formula  space group  system  functional  remark  result
(0001) Mg2In7 surface  P-31m  21.9 Å thick film  r²SCAN  doubtful: the k-mesh, or the interpolation on it, may be too coarse  E_vac − EF 4.09 eV
CsKS  P4/nmm  (100) surface, 10.1 Å film  PBEsol  -  VBM depth below vacuum 2.94 eV
Sr4MoAlO8  Cmmm  neutral Mo interstitial, 28-atom cell  r2SCAN+D3(BJ)  -  N(E) within ~0.4 eV of EF 0.122 states/eV per atom; spin polarization P close to the Fermi level 99.73 %; total spin moment ms of the cell 8 Bohr magnetons
(0001) Mg3YZn3 surface  P63/m  9.1 Å thick film  LDA  doubtful: it includes the strain energy of another functional's geometry  E_surf 1.00 J/m²
HfSn4S3Se7  P3m1  neutral H at an interstitial site (H(i)), vs. pure elements, 45 atoms/cell  HSE06+D3(BJ)  doubtful: it includes the strain energy of another functional's geometry  energy of formation 0.92 eV
KNa2Ag3P2  R-3m  neutral Na-on-K antisite, 32-atom cell, from the pure elements  HSE06  doubtful: it includes the strain energy of another functional's geometry  energy of formation 0.42 eV
LaPd4Sn2  P42/mnm  (100) surface, 8.0 Å film  PBEsol  -  E_vac − EF 3.90 eV
(110) Ru2PtNiAl4 surface  P4mm  10.6 Å thick film  LDA  -  N(E) within ~0.2 eV of EF 0.524 states/eV per atom